Computed values

Crystal, System, Functional, Remark, Result
C2/m β-Ga2O3 as a free-standing (010) film of 10 cation layers, "hkl in the 12.2 × 3.0 × 5.8 Å cell setting, 2 H2O/69 Å² adsorbed on each face", r²SCAN on r²SCAN+rVV10 geometries, the same calculation in r2SCAN+rVV10 missed its lab check, "surface energy γ (mean of both faces, relative to the crystal and free H2O at 0 K) 0.73 J m⁻²; binding energy per adsorbed H2O relative to the pristine film (negative for favorable binding) -1.714 eV"
amorphous SiO2 with 4.1 OH per nm², "reaction [C2H3O2]* + MoF6 → F* + [C2H3O2]MoF5 at a full inhibitor layer of acetic acid (bound by AcOH + OH* → C2H3O2* + H2O; 3.4 per nm²), 1.45 nm² cell, gas at 10 Pa", transition-state theory on rev-vdW-DF2//r²SCAN+rVV10, not checked against measurements; an unconfirmed saddle; one patch of a glass that a learned potential made; the separated products may be too high; the slab has a lower form; with estimated vibrations, "common logarithm of the net per-site reaction rate in s⁻¹ at 250 °C, competition from other reactions ignored -12.5; common logarithm of the net per-site reaction rate in s⁻¹ at 400 °C, competition from other reactions ignored -10.0; common logarithm of the net per-site reaction rate in s⁻¹ at 550 °C, competition from other reactions ignored -8.4"
0.5 ML O(3-fold hollow)/Mo(110)-(2×1), "C atom (bonded to 3 H and O) of intact adsorbed SiMe3(OMe), 0.89 nm⁻² coverage", r²SCAN ΔSCF on r²SCAN+rVV10 geometries, "not checked against measurements; at best metastable, as a reacted form is lower", "core-level C 1s binding-energy shift (relative to C bonded to 3 H and O in gaseous SiMe3(OMe), after adding the adsorbate-free surface's work function) -0.86 eV; initial-state part of the C 1s shift (relative to C bonded to 3 H and O in gaseous SiMe3(OMe), after adding the adsorbate-free surface's work function) 1.66 eV; final-state (screening) part of the C 1s shift (relative to C bonded to 3 H and O in gaseous SiMe3(OMe), after adding the adsorbate-free surface's work function) -2.52 eV"
oxygen vacancy in amorphous In–Ga–Zn–O (In:Ga:Zn = 3:1:1), "3-site average, 3 In + 1 Ga around O", HSE06 hybrid DFT, "a learned potential made the glass; not checked against measurements; the RPA puts such levels lower in energy; leaves out sites that trap nothing; some of its traps are shallow in r2SCAN, and may ionise in a larger cell", "+2/0 thermodynamic charge-state transition level below the conduction band minimum, one site for both charges -0.06 eV"
"HCl_ad → Cl_ad + H_ad on MoSi2(112) (tetragonal, Si termination, preadsorbed F at 9.7 nm⁻²)", lateral cell area: 1.24 nm², harmonic transition-state theory on r²SCAN+rVV10//rev-vdW-DF2, the same calculation in rev-vdW-DF2 missed its lab check on clean surfaces' barriers; the surface itself rearranges; may include a further rebuilding of the surface; any barrier to entering the layer is left out, "base-10 logarithm of the reaction probability per incident gas molecule at 300 °C, if not blocked by the layer -4.2"
"thermal ALD growth of CoAl on aluminum/cobalt-terminated CoAl(110) by successive exposures to Co(N,N'-dimethylacetamidinate)2, Al(CH3)2Cl and then H2", "doses: 10 Pa for 2 s then 100 Pa for 10 s then 100 Pa for 10 s, with 5 s purges, Me-amd: N,N'-dimethylacetamidinate", a mean-field microkinetic model on r²SCAN+rVV10//rev-vdW-DF2 (worse than guessing on published processes), "this model missed its lab check; the model has no sink for the precursor's carbon, so any that stays limits growth; the precursor may be bound too weakly, as this method favours another spin; the slab's lower magnetic state isn't used; no growth of CoAl, with solid AlN favoured; that may be false, as this functional puts deposition too far uphill; not yet steady", net Al deposition per ALD cycle at 100 °C 0.017 atoms/nm²; net Co deposition per ALD cycle at 100 °C 0.00 atoms/nm²
the reaction Al(CH3CH(CH2)CH3)F* → Al(CH3CH(CH2)CH3)* + F* on Al-terminated γ-TiAl(110), -, optB88-vdW//rev-vdW-DF2, this method puts whole depositions too far uphill, reaction energy at infinite separation of the adsorbed species 0.32 eV
bare W(110) slab, "MoOF4 adsorbed on a full inhibitor layer of bis(dimethylamino)dimethylsilane (bound by SiMe2(NMe2)2 → SiC4H12N* + C2H6N*; 1.3 per nm²), less one molecule per cell,, lateral cell area 1.48 nm², under 10 Pa of gas", transition-state theory on r²SCAN+rVV10, not checked against measurements; with estimated vibrations, "log10 of the equilibrium fractional coverage of the molecular (non-dissociated) precursor state at 400 °C, ignoring its reactions 0.0"